Calculated properties

Q: What does HSE06 give for Mg on C's site next to N on C's site in C in Fd-3m (charge +1, spin 1, about C3v symmetry, nucleus: C with 4 C at 1.48 to 1.55 Å, 1.48 Å from the atom with the most spin, mean of 3 alike)?
A: The ¹³C hyperfine A-tensor eigenvalue closest to zero is -5.85 MHz, the ¹³C hyperfine principal value A2 (intermediate in magnitude) is -8.62 MHz, the largest-magnitude principal value of the ¹³C hyperfine tensor is -9.10 MHz and the core-polarization contribution to the ¹³C isotropic hyperfine coupling constant is 0.22 MHz.